compound & functional & calculated TASK band gap indirectness (E_dir − E_g) [eV] \\
\hline
chalcopyrite ZnSnP2 & TASK & 0.00 \\